{"formula": "V_O–2H complex near the a-HfO2/monolayer WS2 interface", "case": "a-HfO2 side of interface 1, d = 1.1 Å", "xc": "r²SCAN+rVV10", "remark": "one site in one model; one charge is only metastable; the passivant doesn't stay bonded at the defect; the same calculation in HSE06 missed its lab check", "ε(+3/+2) − E_VBM (monolayer WS2) [eV]": -0.07}